Calculated properties

compound & symmetry & theory & result \\
\hline
Sm4EuNi3C & Cmcm & PET-OMat, harmonic, on a structure that the potential relaxed and DFT didn't & minimum optical mode frequency at Γ from a machine-learning force field (MLFF, imaginary modes negative) -201 1/cm; ML-potential frequency of the top Gamma-point phonon excluding the LO shift 448 1/cm; phonon ω_min over cell-doubling q (ML potential, < 0 if imaginary) -201 1/cm; imaginary soft-mode frequency from an ML potential (most negative value, 0 if none) -201 1/cm; highest phonon wavenumber calculated with a machine-learning force field 448 1/cm \\
Ti5W3In2 & P4/mmm & PET-OMat, harmonic, on a structure that the potential relaxed and DFT didn't & minimum optical mode frequency at Γ from a machine-learning force field (MLFF, imaginary modes negative) 13 1/cm; ML-potential frequency of the top Gamma-point phonon excluding the LO shift 298 1/cm; phonon ω_min over cell-doubling q (ML potential, < 0 if imaginary) 6 1/cm; imaginary soft-mode frequency from an ML potential (most negative value, 0 if none) 0 1/cm; highest phonon wavenumber calculated with a machine-learning force field 298 1/cm; ⟨ω_ph⟩ (ML potential) 168 1/cm \\